First-principles data

crystal & symmetry & method & remark & energy of mixing from WO3 and MoO3 in the Pm-3m structure [meV/atom] \\
\hline
WMo$_2$O$_9$ & P$\bar{3}$m1 & GGA-PBEsol & doubtful: the cell and its end members may not have kept one structure & 1.651 \\
MoW3O12 & Im-3m & GGA-PBE & doubtful: the cell and its end members may not have kept one structure & 1.186 \\
WMoO$_6$ & P4/mmm & GGA-PBE & - & 1.559 \\